1. Ba12SrCa6 (space group R-3, #148): DFT-r2SCAN mean Bader charge (Ba) 0.36 e, mean Bader charge (Ca) -0.63 e